Computed values

Q: What does spin-polarized r2SCAN+rVV10 on geometries relaxed without spin give for a ferroelectric o-phase (Pca21) Hf0.5Zr0.5O2 (001) layer between two grounded W (110) contacts (8 cation planes thick, ordered alloy, bcc W strained to fit the film, abrupt single-domain model, polarization counted from cubic fluorite, with Y in place of all the outermost cations and 1/2 O removed for each outermost cation at its top interface) (remark: not checked against measurements)?
A: The energy difference between the polarities (polarized up minus down) is -0.34 J/m².

Q: What does PBEsol on r2SCAN+rVV10 geometries give for a metal-ferroelectric-metal stack of (001)-oriented P4mm PbTiO3 and Pt(001) electrodes at zero bias (17 cation planes thick, ending in TiO2, fcc Pt strained to fit the film, abrupt single-domain model, with Nb in place of all the outermost cations at its top interface) (remark: not checked against measurements)?
A: The energy difference between the polarities (polarized up minus down) is -0.53 J/m².